formula & symmetry & system & method & remark & ²⁹Si HFC A$_{xx}$ (principal value of smallest magnitude) [MHz] & ²⁹Si principal hyperfine coupling constant (intermediate in magnitude) [MHz] & largest-magnitude principal value of the ²⁹Si hyperfine tensor [MHz] \\
\hline
Si & - & Zn$_\text{Si}$–Ga$_\text{Si}$ complex, charge 0, spin 1/2, about Cs symmetry, nucleus: Si with 3 Si at 2.32 to 2.36 Å and 1 Zn at 2.39 Å, with the most spin, mean of 2 alike & HSE06 & probably depends on the cell's size; the isotropic part lacks core polarization & -21.6 & -22.5 & -80.6 \\
α-quartz SiO2 & P3221 & Sn on Si's site next to interstitial F, charge 0, spin 1/2, about C1 symmetry, nucleus: Si with 4 O at 1.60 to 1.62 Å, 3.81 Å from the atom with the most spin & HSE06 & HSE06, which gave the structure, may spread the hole too far; the isotropic part lacks core polarization & -0.41 & 0.63 & 0.79 \\
4H-CSi & - & Cl$_\text{C}$, 4H polytype, charge +2, spin 1/2, on the hexagonal site of C, about Cs symmetry, nucleus: Si with 4 C at 1.88 to 1.90 Å and 1 Si at 2.62 Å, 2.62 Å from the atom with the most spin, mean of 2 alike & HSE06 & the isotropic part lacks core polarization & -24.1 & -24.3 & -27.3 \\
β-N$_4$Si$_3$ & - & Sb$_\text{Si}$, charge 0, spin 1/2, about Cs symmetry, nucleus: Si with 4 N at 1.67 to 1.74 Å, 3.07 Å from the atom with the most spin, mean of 2 alike & HSE06 & this charge is never the stable one; the isotropic part lacks core polarization & -3.73 & -3.95 & -11.3 \\